Calculated properties

| Formula | Symmetry | System | experiment | Theory | Remark | Result |
|---|---|---|---|---|---|---|
| ordered Sn0.375Si0.625 | R3m | - | - | PET-OMat-S (machine-learned potential) | - | lowest zone-centre optic mode frequency (negative when imaginary) 46.50 1/cm |
| Ag3Bi2SbSe6 | P-3m1 | - | - | r²SCAN | - | calculated band gap Eg 0.24 eV |
| zinc-blende magnesium selenide | F-43m | - | band gap = 4.05 eV (zinc blende, 300 K) | LDA | - | calculated band gap Eg 2.54 eV |
| PtPdF8 | C2 | uniaxial strain ε = +0.5% along [100] | - | PET-MAD-S 1.6 (machine-learned potential) | - | volume 12.7 Å³/atom |
| MnFe6Pt | P4/mmm | - | - | GGA-PBEsol | doubtful | mean density of states in a window of roughly ±0.2 eV centred on EF 1.171 states/eV per atom; spin polarization near the Fermi level 14.17 %; largest on-site spin moment 2.315 Bohr magnetons |
| AgIn | P3m1 | - | - | r²SCAN | - | volume 21.0 Å³/atom |
| CdFe2O4 (cadmium iron oxide) | I41/amd | +2% biaxial strain parallel to (001), zero out-of-plane strain | - | GGA-PBEsol | - | total magnetic moment per atom 0.00 μB per atom |
| LiMgF3 | Pm-3m | - | - | PBE+D3(BJ) | - | Voigt–Reuss–Hill shear modulus 42.43 GPa; aggregate Young's modulus Y (VRH) 107.4 GPa; second-order elastic constant C11 164.3 GPa; second-order elastic constant C12 32.69 GPa; second-order elastic constant C44 31.39 GPa |